Calculated properties

crystal & space group & functional & result \\
\hline
Mg$_{3}$Ni$_{2}$Si$_{4}$ & C2/m & DFT (r2SCAN) & Ni 3d partial density of states at the Fermi level per eV per Ni atom 0.45; Si 3p partial density of states at the Fermi level per eV per Si atom 0.44 \\
C$_{3}$H$_{5}$N & Pnma & hybrid DFT (HSE06) & theoretical min. direct gap 7.66 eV; theoretical E$_{g}$^SOC 7.66 eV \\
C$_{24}$H$_{24}$O$_{2}$S$_{6}$ & P$\bar{1}$ & r²SCAN+rVV10 & rigidity modulus 4.7 GPa; Young's modulus 12.4 GPa; Poisson coefficient 0.33; D$_{calc}$ 1.52 g cm⁻³; hydrostatic bulk modulus 10.8 GPa; elastic anisotropy index Aᵁ 4.8 \\
Na3TlF6 & R-3 & DFT (r2SCAN) & E(VB) − E(VB−1) 0.00 eV \\
ScCrO$_{4}$ & C222$_{1}$ & r²SCAN+U & mean Cr spin moment together with the spin it induces in its surroundings 1 μ_B \\
GaNb$_{2}$S$_{4}$ & Imm2 & DFT (r2SCAN) & interband ε$_{2}$ at 0.5 eV 7.1; interband ε$_{2}$ at 0.75 eV 3.2; interband ε$_{2}$ at 1 eV 2.1; interband ε$_{2}$ at 1.25 eV 2.9; interband ε$_{2}$ at 1.5 eV 2.0; interband ε$_{2}$ at 2 eV 3.2 \\
CoNiPd & I4mm & DFT (r2SCAN) & mean ε2 over 800–2500 nm (interband only, no Drude term) 50 \\
LaGa$_{3}$(BO$_{3}$)$_{4}$ & R32 & DFT (r2SCAN) & conduction-band effective mass parallel to the ab plane 1.6 m₀; electron effective mass along [001] 2.9 m₀ \\
LaIrPt & Imma & DFT (r2SCAN) & CIELAB lightness L* 81; CIELAB red-green coordinate a* 2; CIELAB yellow-blue coordinate b* 6; C* value in CIELAB color space 6 \\
Y$_{5}$Co$_{2}$Te$_{2}$ & Cmcm & r²SCAN+rVV10 & C11 118 GPa; C12 46.3 GPa; C13 33.1 GPa; C22 100 GPa; C23 44.6 GPa; C33 127 GPa \\
Cu$_{3}$O$_{2}$Cl$_{2}$ & P$\bar{1}$ & r²SCAN+rVV10 & magnetization M 0.0 μB per atom \\
CaAg(CO$_{3}$)$_{2}$ & C2/c & DFT (r2SCAN) & magnetization M 0.0 μB per atom \\